First-principles data

PBEsol run on Ca5GeSi2 (space group I4/mcm), (102) surface finished: vacuum work function = 3.03 eV
r2SCAN run on Sc6RuTe2 (space group P-62m) finished: avg. screening shift (Sc 2p3/2) = -0.02 eV
Boltzmann equation in r²SCAN+U run on Ba4Cu2Sc2O9 (space group Fmmm) finished: off-diagonal share of the phonon thermal conductivity at room temperature in an r2SCAN+U BTE calculation = 14.40 %, average phonon linewidth-to-frequency ratio at room temperature from the Boltzmann transport equation with r2SCAN+U = 3.79 %
r2SCAN run on antiperovskite Sc3InN (space group Pm-3m), (111) surface finished: vacuum work function = 4.24 eV
HSE06 run on SrGeTeO6 (space group P312) finished: calculated E_gap = 5.18 eV
r2SCAN run on RuZn (space group P-6m2) finished: magnetic moment = 0.47 μB/atom
r2SCAN run on CdBe4Te5 (space group I-4m2) finished: phononic thermal conductivity κ_ph parallel to the crystallographic a axis at room temperature from the BTE at the r2SCAN level = 13.88 W/(m·K), lattice thermal conductivity along the b axis at room temperature (BTE, r2SCAN) = 13.88 W/(m·K), phonon thermal conductivity along the c axis at room temperature from r2SCAN Boltzmann transport calculations = 5.32 W/(m·K), phonon MFP at 50% of cumulative κ_L at room temperature from the Boltzmann transport equation with r2SCAN = 55.4 nm, isotropic average of the lattice thermal conductivity tensor at room temperature without isotopic disorder (phonon Boltzmann equation, r2SCAN meta-GGA) = 12.04 W/(m·K), four-phonon scattering rate of heat-carrying phonons normalized to their total rate at room temperature (Boltzmann equation, r2SCAN functional) = 9.6 %
HSE06 run on Cu2ZnSnTe3Se (space group Cm) finished: HSE06 maximum zone-center phonon frequency without the non-analytical term correction = 212 cm-1, HSE06 integrated intensity of the strongest infrared band = 176 km/mol per formula unit, volume-normalized sum of all IR mode intensities calculated with HSE06 = 3.95 km/mol per Å³, fraction of the total IR intensity in the strongest line (HSE06) = 20 %